Simulation summary

Calculations on the reaction O-H* + Ru(EtCp)2 → O-Ru(EtCp)* + EtCpH (Ru(EtCp)2 = bis(ethylcyclopentadienyl)ruthenium) at a full inhibitor layer of (dimethylamino)dimethyl(octyl)silane (bound by SiMe2(nOct)(NMe2) + H* → SiC10H23* + C2H7N; 2.8 per nm²), less one molecule per cell, on a-SiO₂ (4.1 OH/nm²) (1.45 nm² cell, gas at 10 Pa) with transition-state theory on HSE06-D3(BJ)//r²SCAN+rVV10 (remark: not checked against measurements; an unconfirmed saddle; one patch of a glass that a learned potential made; the reference layer relaxed to a lower form; the separated products may be too high; the slab has a lower form; with estimated vibrations) yield a log10 of the site-normalized net reaction rate in s⁻¹ at 150 °C, with competing channels neglected of -21.9, a log10 of the site-normalized net reaction rate in s⁻¹ at 250 °C, with competing channels neglected of -18.3 and a log10 of the site-normalized net reaction rate in s⁻¹ at 350 °C, with competing channels neglected of -15.9. With transition-state theory on r²SCAN+rVV10, we obtain for the reaction [C4H9S]* + Ru(EtCp)2 → EtCp* + [C4H9S]Ru(EtCp) (Ru(EtCp)2 = bis(ethylcyclopentadienyl)ruthenium) at a full inhibitor layer of butanethiol (bound by BuSH → C4H9S* + ½ H2; 5.3 per nm²), less one molecule per cell, on (110) face of tungsten with a half monolayer of atomic oxygen adsorbed in threefold hollow positions (2×1 periodicity) (1.70 nm² cell, gas at 10 Pa) (remark: not checked against measurements; a lower path may exist; from a constrained structure, not a true saddle; the final products' energy is unknown; the reference layer relaxed to a lower form; with estimated vibrations) a log10 of the site-normalized net reaction rate in s⁻¹ at 150 °C, with competing channels neglected of -48.1, a log10 of the site-normalized net reaction rate in s⁻¹ at 250 °C, with competing channels neglected of -39.1 and a log10 of the site-normalized net reaction rate in s⁻¹ at 350 °C, with competing channels neglected of -32.9. Calculations on the reaction Ru(C6H6)(chd) → Ru(chd)* + C6H6* (Ru(C6H6)(chd) = (benzene)(1,3-cyclohexadiene)ruthenium) on clean (111) facet of Cu (0.88 nm² cell, gas at 10 Pa) with transition-state theory on optB88-vdW//r²SCAN+rVV10 (remark: r2SCAN+rVV10 missed its lab check on sticking probabilities; a by-product's leaving isn't counted; a structure isn't fully relaxed; crowded by its periodic images; from a constrained structure, not a true saddle; with estimated vibrations) yield a log10 of the site-normalized net reaction rate in s⁻¹ at 150 °C, with competing channels neglected of -9.7, a log10 of the site-normalized net reaction rate in s⁻¹ at 250 °C, with competing channels neglected of -8.0, a log10 of the site-normalized net reaction rate in s⁻¹ at 350 °C, with competing channels neglected of -7.1 and a log10 of the site-normalized net reaction rate in s⁻¹ at 450 °C, with competing channels neglected of -7.5. Calculations on the reaction RuO4 → RuO3* + O* at a full inhibitor layer of butyltrihydroxysilane (bound by Si(nBu)(OH)3 → SiC4H11O3* + ½ H2; 5.6 per nm²) on bare TiN(100) (1.78 nm² cell, gas at 10 Pa) with transition-state theory on optB88-vdW//r²SCAN+rVV10 (remark: not checked against measurements; from a constrained structure, not a true saddle; the final products' energy is unknown; with estimated vibrations) yield a log10 of the site-normalized net reaction rate in s⁻¹ at 150 °C, with competing channels neglected of -37.6, a log10 of the site-normalized net reaction rate in s⁻¹ at 250 °C, with competing channels neglected of -30.5 and a log10 of the site-normalized net reaction rate in s⁻¹ at 350 °C, with competing channels neglected of -25.7. Calculations on the reaction [C6H6N]* + GaMe3 → Me* + [C6H6N]GaMe2 (GaMe3 = trimethylgallium) at a full inhibitor layer of aniline (bound by aniline + OH* → C6H6N* + H2O; 4.2 per nm²), less one molecule per cell, on a-HfO₂ (6.7 OH/nm²) (1.19 nm² cell, gas at 10 Pa) with transition-state theory on rev-vdW-DF2//r²SCAN+rVV10 (remark: not checked against measurements; from a constrained structure, not a true saddle; one patch of a glass that a learned potential made; the products lie above the transition state; with estimated vibrations) yield a log10 of the site-normalized net reaction rate in s⁻¹ at 150 °C, with competing channels neglected of -11.8, a log10 of the site-normalized net reaction rate in s⁻¹ at 250 °C, with competing channels neglected of -10.2 and a log10 of the site-normalized net reaction rate in s⁻¹ at 350 °C, with competing channels neglected of -9.1. With transition-state theory on rev-vdW-DF2//r²SCAN+rVV10, we obtain for the reaction MoO2Cl2 → MoO2Cl* + Cl* at a full inhibitor layer of aniline (bound by aniline → C6H6N* + ½ H2; 4.0 per nm²) on Ru(0001)-(2×2)-O (0.25 ML, hcp sites) (1.76 nm² cell, gas at 10 Pa) (remark: not checked against measurements; from a constrained structure, not a true saddle; the inhibitors move aside, over an unknown barrier; the product can fall back, so it assumes a further step that takes 1 s; the top may be a constrained point on the way into the layer; with estimated vibrations) a log10 of the site-normalized net reaction rate in s⁻¹ at 250 °C, with competing channels neglected of -17.1, a log10 of the site-normalized net reaction rate in s⁻¹ at 400 °C, with competing channels neglected of -16.2 and a log10 of the site-normalized net reaction rate in s⁻¹ at 550 °C, with competing channels neglected of -15.7.